formula & symmetry & case & functional & result \\
\hline
CaScCu$_{2}$Ge$_{2}$ & P-3m1, no. 164 & - & LDA & heat of formation -0.63 eV/atom \\
(100) Mg$_{3}$Ru surface & I4/mmm, no. 139 & thickness t = 4.1 Å & r²SCAN & calculated energy gap 0.00 eV \\